DFT results

the Mo-decorated Σ3(112)/[1-10] STGB in fcc-Rh (1.41 at/nm² of solute) was studied in DFT-r2SCAN (remark: this method missed its lab check; the solute's site lies off the boundary plane), where its segregation energy at the most stable site, relative to the most stable site in bulk Rh (negative = bound) equals 0.06 eV.
Within DFT-PBEsol, Si diffusion along the Rh(111)/Ti-terminated TiN(111) coincidence interface (16:13 surface unit cells, twist angle 13.9°, in-plane strain in TiN of -0.4% and -0.4%) (remark: the same calculation in r2SCAN missed its lab check; an idealized interface) is found to have an energy of the segregated solute minus that at its most stable site in bulk Rh of 0.00 eV.